Simulation summary

[HSE06] Mg3Cd2Zn3Se8 [Pm], Sb incorporated on the Se sublattice (SbSe) (site 7 of 8), 1 out of 16: calculated energy gap between occupied and unoccupied states = 0.000 eV